Simulation summary

[r2SCAN meta-GGA] La2Ru2In3 (P-1): ratio of absorption cross-section to particle volume for a small sphere suspended in water at wavelengths of 400 to 700 nm = 13 μm²/μm³, ratio of absorption cross-section to particle volume for a small sphere suspended in water at wavelengths of 700 to 1350 nm = 4.3 μm²/μm³
[r2SCAN meta-GGA] SrRh₃Ge₂ (Imma): ratio of absorption cross-section to particle volume for a small sphere suspended in water at wavelengths of 400 to 700 nm = 21 μm²/μm³, ratio of absorption cross-section to particle volume for a small sphere suspended in water at wavelengths of 700 to 1350 nm = 5.0 μm²/μm³
[r2SCAN meta-GGA] Ni₅ZnGa₂ (Cmmm): ratio of absorption cross-section to particle volume for a small sphere suspended in water at wavelengths of 400 to 700 nm = 21 μm²/μm³, ratio of absorption cross-section to particle volume for a small sphere suspended in water at wavelengths of 700 to 1350 nm = 3.3 μm²/μm³
[r2SCAN meta-GGA] La₂NiAu₃Sn₄ (P4̄m2): ratio of absorption cross-section to particle volume for a small sphere suspended in water at wavelengths of 400 to 700 nm = 17 μm²/μm³, ratio of absorption cross-section to particle volume for a small sphere suspended in water at wavelengths of 700 to 1350 nm = 5.9 μm²/μm³